Simulation summary

Task: estimate the r²SCAN+rVV10 result for MoO2Cl2 adsorbed on a full inhibitor layer of pyridine (bound by pyridine → C5H4N* + ½ H2; 5.2 per nm²), less one molecule per cell, on bare cubic TaN(100), distorted (1.54 nm² cell) (remark: the ideal slab's distortion is peculiar to this cell).
Answer: shortest distance from the molecule's Cl to the surface's Ta 2.50 Å, shortest distance from the molecule's Mo to an inhibitor's C 2.17 Å, shortest distance from the molecule's O to the surface's Ta 1.83 Å, height of the precursor's Mo above the undisturbed layer's top heavy atom -0.7 Å and net Bader charge of the adsorbed molecule -1.07 e